DFT results

lithium copper oxide (LiCuO2) [C2/m] was studied in DFT-PBE, where its bulk modulus K equals 79 GPa.
Within MACE-MPA-0 (machine-learned potential), Sn2GeSiO8 [C2/m] is found to have a bulk modulus K of 206 GPa.